DFT results

tetragonal Sc2FeRu4RhB2 (P4/mbm, No. 127); r2SCAN + spin-orbit coupling; orbital moment of Fe for a-axis magnetisation: 0.056 μ_B
tetragonal YFe2Si2B (P4/mmm, No. 123); r2SCAN + spin-orbit coupling; orbital moment of Si for a-axis magnetisation: -0.002 μ_B